Simulation summary

Formula, Space group, Functional, Result
CoF6Na2Ni, P2_1/c, r2SCAN+U, shortest Ni–F distance 2.01 angstrom; shortest Co–F distance 2.04 angstrom; shortest Na–F distance 2.26 angstrom
CdCsH5K2, I4/mcm, r2SCAN meta-GGA, magnitude of e²qQ/h at the K site 2.05 MHz; highest K NQR frequency 1.06 MHz; principal component of the electric field gradient at the cadmium site -4.16 ×10²¹ V/m²; quadrupole asymmetry parameter for cadmium 0.00
RbCmW2O8, C2/c, r2SCAN shifted to the HSE06 gap, principal index of refraction at λ = 589 nm with vibration direction 57° from c 2.07; principal refractive index at 589 nm (16° from a) 2.11; nb(589 nm) 2.13
Ba2O7Sb2, Imma, r2SCAN meta-GGA, average Bader charge of Ba 1.61 e; average Bader charge of Sb 3.05 e; average Bader charge of O -1.33 e
InScSe3, Cmc2_1, r2SCAN+rVV10, hole DOS mass mdh 1.3 m_e; Nv at 300 K 3.5e+19 cm^-3; splitting of the top two valence bands 0.16 eV
Nb4GeC2As, P-6m2, r2SCAN meta-GGA, Drude plasma energy ħΩ_p 4.30 eV; rms electron group velocity at EF 5.44 ×10⁵ m/s; ρ·λ 15.6 ×10⁻¹⁶ Ω m²; minimum plasma frequency 4.07 eV; maximum Drude plasma frequency 4.73 eV; resistivity–mean free path product along the best axis 12.5 ×10⁻¹⁶ Ω m²
Au4In2La, I4/mmm, r2SCAN meta-GGA, Drude plasma energy ħΩ_p 4.54 eV; rms electron group velocity at EF 7.46 ×10⁵ m/s; ρ·λ 18.6 ×10⁻¹⁶ Ω m²; minimum plasma frequency 4.34 eV; maximum Drude plasma frequency 4.64 eV; resistivity–mean free path product along the best axis 17.4 ×10⁻¹⁶ Ω m²
IrRu3, Pmm2, r2SCAN meta-GGA, nearest-neighbour spacing d(Ru–Ru) 2.65 angstrom; shortest Ru–Ir distance 2.66 angstrom